Simulation summary

Within TASK, CaCu4In in F-43m (remark: not checked against measurements) is found to have a product of bulk resistivity and electron mean free path, ρ₀λ, for constant mean free path of 11.9 ×10⁻¹⁶ Ω m². the gas-phase reaction Ge(Me-amd)2 → Ge(Me-amd) + Me-amd (Me-amd: N,N'-dimethylacetamidinato) was studied in a collision-limit estimate on r2SCAN-D4//PBE0-D3(BJ) (remark: not checked against measurements), where its log10(k∞,max/s⁻¹) at 200 °C equals -9.8, its log10(k∞,max/s⁻¹) at 300 °C equals -4.5 and its log10(k∞,max/s⁻¹) at 400 °C equals -0.7.